First-principles data

With rev-vdW-DF2, we obtain for the reaction CH3CH2OH* → CH2CH2OH* + H* on Ir(111) precovered with 1.9 (MeCp) per nm² (1.61 nm² cell) a C-H distance in the transition state (breaking bond) of 1.44 Å, a magnitude of the transition state's imaginary frequency (rigid slab) of 803 cm-1, a net Bader charge on the adsorbate in the transition state of 0.02 e and a zero-point correction to the forward barrier of -0.13 eV.
With r²SCAN+rVV10, we obtain for an unsupported 8-cation-layer (011) slab cleaved from ferroelectric o-Hf₀.₅Zr₀.₅O₂ (Pca21) (polar c axis, alternating Hf/Zr planes, 1 × (O → NH) per 37 Å² surface cell on each side) (remark: not checked against measurements) an energy of the crystal that it was cut from relative to the bulk monoclinic (P21/c) phase of 38.7 meV per cation.
Calculations on Ca migration by the interstitial mechanism in zinc-blende InP (space group F-43m) (path: the lowest for long-range travel, charge +2) with PBEsol (remark: a rival form or path lies close; the same calculation in r2SCAN missed its lab check) yield a lowest principal value of the saddle's elastic dipole less the ground state's orientation average (positive if it expands the crystal) of -5.6 eV, a middle principal value of the saddle's elastic dipole less the ground state's orientation average (positive if it expands the crystal) of 4.6 eV and a highest principal value of the saddle's elastic dipole less the ground state's orientation average (positive if it expands the crystal) of 4.6 eV.
With r²SCAN, we obtain for InAs (F-43m) with Y on 3.12% of the In sites (5.6×10²⁰ cm⁻³) (periodic array of neutral dopants, at the undoped r2SCAN+rVV10 lattice, site symmetry -43m) (remark: not checked against measurements) a mean nearest-neighbor distance of Y of 2.747 Å, a displacement of Y from the lattice site of 0.00 Å and a mean nearest-neighbor distance of the replaced atom in the undoped host of 2.634 Å.
Calculations on an In atom (neighbours O at 2.06, 2.06, 2.11, 2.22 and 2.25 Å; nearest metal Zn at 3.11 Å; 2.53 Å from the defect) at interstitial H (charge +1; as a hydroxyl; nearest metals Zn at 2.5 Å, In at 2.5 Å, In at 2.8 Å, In at 2.9 Å and Ga at 2.9 Å) in amorphous In-Ga-Zn oxide (In:Ga:Zn = 3:1:2) with HSE06 on r²SCAN geometries (remark: such values missed their lab check, which had only other elements; a learned potential made the glass) yield a quadrupole coupling C_Q of ¹¹⁵In of 342 MHz and a field-gradient asymmetry η of 0.63.
Calculations on Pd on Ga's site in wurtzite GaN (space group P63mc) (charge -1, spin 1, about Cs symmetry, nucleus: Ga with 4 N at 1.90 to 1.96 Å, 3.24 Å from the atom with the most spin, mean of 2 alike) with HSE06 yield a quadrupole coupling eQVzz/h of ⁶⁹Ga of -13.1 MHz, a field-gradient asymmetry η of 0.23, a net spin on the atom (in its Voronoi cell) of 0.002 electrons, a net s spin on the atom (in its PAW sphere) of -0.002 electrons, a net p spin on the atom (in its PAW sphere) of -0.002 electrons and a net d spin on the atom (in its PAW sphere) of 0.004 electrons.
With r²SCAN+rVV10, we obtain for a surface O atom (bonded to H and 2 Hf, and to Hf of the adsorbate; 0.1 Å above the adsorbate-free surface's top heavy atom) beside intact adsorbed HfCl4 on hydroxylated monoclinic HfO₂(001) surface (7.6 bridging OH/nm²) (coverage 0.95 × 10¹⁴ cm⁻²) (remark: partly dissociated, with a bond stretched by over 18%) a bond length O-H of 0.97 Å, a shortest bond length O-Hf of 2.25 Å, a longest bond length O-Hf of 2.26 Å and a bond length O-Hf (to the adsorbate) of 2.21 Å.
Calculations on CH₃CH(CH₃)C(CH₃)CH₃ on Al/Ru-terminated RuAl(110) with rev-vdW-DF2 (remark: this method missed its lab check; some starts fell apart, so it may be short-lived) yield a formation energy (against CH4(g) and H2(g)) of 3.28 eV.
With PBEsol on r²SCAN geometries, we obtain for an interstitial metal atom, Be, in a-SiN:H with hydrogen concentration of 20 at.% (defect charge +1, EF at mid-gap, mean over cells (lowest-energy site in each)) (remark: not checked against measurements; the glass is a bond-switching model; an electronic state is unsure; the glass settled further in some cells; the guest binds to a flaw of the glass in some cells) a solution energy (against bulk Be) of 0.27 eV and a solution energy (against a free Be atom) of -3.71 eV.
Calculations on polar orthorhombic (Pca21) Hf0.5Zr0.5O2 with Sr on 3.12% of the cation sites and compensating vacancies on 1.56% of the O sites ((001) film at +1% biaxial strain, one quasi-random Zr16Hf15SrO63 cell, uniform polarization reversal through the tetragonal structure) with HSE06 on r²SCAN+rVV10 geometries yield a computed band gap (at the transition state) of 5.4 eV.
Calculations on O vacancy near the amorphous HfO₂/amorphous In₃GaZn₂O₈ interface (2.0 Å into the amorphous In3GaZn2O8 from interface 2, total charge 0, reaction: the O vacancy + H2 → 2 H on its cations) with HSE06 + transition-state theory with a kT/h prefactor (remark: one path at one site in one model; only one step of a longer route, starting from an intermediate; not checked against measurements) yield a log10 of the zero-point-corrected forward rate per second (at 125 °C) of 6.5, a log10 of the zero-point-corrected forward rate per second (at 400 °C) of 9.4, a log10 of the zero-point-corrected reverse rate per second (at 125 °C) of 3.7 and a log10 of the zero-point-corrected reverse rate per second (at 400 °C) of 7.7.
Calculations on polar o-Hf₀.₅Zr₀.₅O₂ co-doped with cation-site Al (6.25%) and anion-site F (3.12%) (zero stress, single Hf₁₅Zr₁₅Al₂O₆₂F₂ SQS, homogeneous polarization switching via the tetragonal phase) with r²SCAN (remark: the same calculation in r2SCAN+rVV10 missed its lab check; the tetragonal structure is distorted; real films switch at far lower fields) yield an intrinsic coercive field from the path's steepest slope (forward) of 10.3 MV/cm and an intrinsic coercive field from the path's steepest slope (backward) of 10.1 MV/cm.
With r²SCAN, we obtain for Pd at the coincidence interface of Cu(001) with TiN(001) (substituting on the most compressed Cu site, one solute atom per 0.83 nm², matched at 13:9 surface cells, rotated by 33.7°, TiN strained by 1.5% and 1.5%) (remark: not checked against measurements; an idealized interface, with no sites tried inside the TiN) a segregation energy from a substitutional site in bulk Cu (negative if bound) of 0.10 eV.
Calculations on a C antisite on the Si site neighboring a Si antisite on the C site in 4H-SiC (most stable configuration of each charge state) with r²SCAN (remark: not checked against measurements) yield a relaxation volume (charge 0) of 4.9 Å³, a slope of the formation energy with tensile biaxial strain in the (001) plane (charge 0) of -123 meV/%, a slope of the formation energy with tensile strain under uniaxial stress along [100] (charge 0, minimum over orientations) of -52 meV/% and a slope of the formation energy with tensile strain under uniaxial stress along [100] (charge 0, maximum over orientations) of -45 meV/%.
Calculations on an O atom (bonded to 2 In and 2 Zn; 3.26 Å from the defect) at interstitial H (charge -1; as a hydroxyl; nearest metals Zn at 2.4 Å, In at 2.5 Å, In at 2.5 Å, Ga at 2.7 Å and Ga at 2.7 Å) in a-InGaZnO (In:Ga:Zn = 2:3:1) with LAK on r²SCAN geometries (remark: such values missed their lab check; a learned potential made the glass; metals trap two of the electrons, and in HSE06 such forms are almost never as stable as charge +1) yield a quadrupole coupling C_Q of ¹⁷O of -2.00 MHz.
Calculations on Rh diffusion via vacancies in W₂C (space group P3̄1m, no. 162) (W sublattice, paired with V_W, rich limits at the elemental references or the onset of spontaneous vacancy formation, other compounds not considered) with optB86b-vdW on r²SCAN geometries (remark: the same calculation in r2SCAN missed its lab check; diffusion in real samples may be far faster) yield an activation energy of diffusion with equilibrium vacancies (W-rich) of 4.27 eV and an activation energy of diffusion with equilibrium vacancies (C-rich) of 4.19 eV.
With r²SCAN, we obtain for an O atom (bonded to 4 In; 3.30 Å from the defect) at an O vacancy (charge 0; the missing O was bonded to 3 In and 1 Ga; nearest metals In at 1.5 Å, In at 2.4 Å, Ga at 2.5 Å, In at 2.6 Å and In at 2.8 Å) in amorphous In-Ga oxide (In:Ga = 3:1) (remark: such values missed their lab check; a learned potential made the glass; it may ionize in a larger cell; includes a lasting rearrangement of the glass) a quadrupole coupling C_Q of ¹⁷O of 1.51 MHz and a field-gradient asymmetry η of 0.84.
Calculations on the gas-phase protolysis Al(NH2)F2 + NH3 → Al(NH2)2F + HF with ωB97X-D3(BJ) yield a Al-F distance (reacting bond in the first reactant) of 1.65 Å, a Al-F Mayer bond order (reacting bond in the first reactant) of 1.11, a Hirshfeld charge on the Al in the first reactant of 0.75 e, a H-N distance (reacting bond in the second reactant) of 1.01 Å and a H-N Mayer bond order (reacting bond in the second reactant) of 1.00.
Calculations on O vacancy near the amorphous Al₂O₃/amorphous SiO₂ interface (0.5 Å into the a-Al₂O₃ from interface 2) with TASK (remark: one site in one model; shallow levels aren't counted; includes a wider rearrangement of the stack; a lower structure may be missing) yield a stable charge with the Fermi level at the VBM of amorphous Al2O3 of 2 e and a stable charge with the Fermi level at the CBM of amorphous Al2O3 of 0.00 e.
Calculations on the entrance-channel complex of the gas-phase MoOCl₄ + CH₃CH₂OH → MoO(CH₃CH₂O)Cl₃ + HCl protolysis (singlet spin state) with ωB97X-D3(BJ) yield a H-Cl distance (bond that the reaction forms) of 2.65 Å and a H-Cl Mayer bond order (bond that the reaction forms) of 0.00.
Calculations on the reaction TiI4* → TiI3* + I* on Al-terminated γ-TiAl(110) precovered with 17.5 Al per nm² (simulation cell of 1.37 nm² in the surface plane) with rev-vdW-DF2 (remark: this method missed its lab check on clean surfaces' barriers; an adsorbed state may be short-lived; it may split as it lands; DFT didn't follow the whole path) yield an activation barrier from the adsorbed reactant of 0.03 eV.
With transition-state theory with Eckart tunneling on PBE0-D3(BJ)//ωB97X-D3(BJ), we obtain for the gas-phase oxidative addition Rh(acac)(cod) + N2H4 → Rh(acac)(NH2)2(cod) (acac: acetylacetonate, cod: 1,5-cyclooctadiene) (remark: the same calculation in ωB97M-V missed its lab check on rates; spin-contaminated; may be far slower at low pressure) a log10 of the rate constant in cm³ molecule⁻¹ s⁻¹ (100 °C, high-pressure limit) of -43.1, a log10 of the rate constant in cm³ molecule⁻¹ s⁻¹ (200 °C, high-pressure limit) of -37.0, a log10 of the rate constant in cm³ molecule⁻¹ s⁻¹ (300 °C, high-pressure limit) of -33.1 and a log10 of the rate constant in cm³ molecule⁻¹ s⁻¹ (400 °C, high-pressure limit) of -30.2.
Calculations on an O atom (bonded to 1 In, 1 Ga and 2 Zn; 3.50 Å from the defect) at two interstitial H from a split H2 (charge 0; as one H on metal and a hydroxyl; the metals nearest to either H are Zn at 1.7 Å, Zn at 1.8 Å, Zn at 2.2 Å, In at 2.6 Å and In at 2.8 Å) in a-InGaZnO (In:Ga:Zn = 2:1:3) with r²SCAN (remark: not checked against measurements; a learned potential made the glass; with the core hole its sign may differ) yield an initial-state O 1s binding-energy shift (relative to its element's mean in the defect-free film) of -0.04 eV and an initial-state O 1s binding-energy shift (relative to the same atom without the defect) of -0.02 eV.
Calculations on CC(O)CC(CF₂)O on Al/Cu-terminated η2-CuAl(001) (axis setting b < c < a) with RPBE//rev-vdW-DF2 (remark: the same calculation in rev-vdW-DF2 missed its lab check) yield a formation energy (against CH4(g), H2O(g), HF(g) and H2(g)) of 10.44 eV.